1. HfO2(001) (monoclinic, clean surface), O atom (bonded to 2 O) of intact adsorbed O3, at a coverage of 0.95/nm²: HSE06 ΔSCF on r2SCAN+rVV10 geometries (remark: its lab check passed, but had no case like this; the surface is metastable, as it has a lower form; at best metastable, as a reacted form is lower; a bond of the surface opens; less sure, as electrons probably drifted into a level that the hole pulls down) E_B(O 1s) (adsorbate-free surface E_vac = 0, calibrated to one experimental line) 540.81 eV, O 1s CLS relative to the substrate component 4.77 eV
2. dried a-SiO2 with strained, exposed Si atoms and 1.4 free OH groups per nm², surface O atom (bonded to 2 Si, and to Sn of the adsorbate; 0.7 Å below the adsorbate-free surface's top heavy atom) beside intact adsorbed Sn(NMe2)4, at a coverage of 0.69/nm²: r2SCAN ΔSCF on r2SCAN+rVV10 geometries (remark: its lab check passed, but had no case like this; one small patch, and a learned potential made the glass; the surface is metastable, as it has a lower form) E_B(O 1s) (adsorbate-free surface E_vac = 0, calibrated to one experimental line) 537.12 eV, O 1s CLS relative to the substrate component -1.05 eV, initial-state part of BE(O 1s) − BE(substrate O 1s) -0.06 eV, O 1s final-state shift vs. the substrate line -0.99 eV
3. hydroxylated α-Al2O3(0001) surface with 5.1 terminal and 5.1 bridging OH groups per nm², surface O atom (bonded to Al, and to Si of the adsorbate; level with the adsorbate-free surface's top heavy atom) beside the adsorbed product of the step O-H* + SiH3(NiPr2) → O-SiH3* + HNiPr2, at a coverage of 0.73/nm²: PBEsol ΔSCF on r2SCAN+rVV10 geometries (remark: its lab check passed, but had no case like this; the product may have lower forms) E_B(O 1s) (adsorbate-free surface E_vac = 0, calibrated to one experimental line) 536.59 eV, O 1s CLS relative to the substrate component 0.08 eV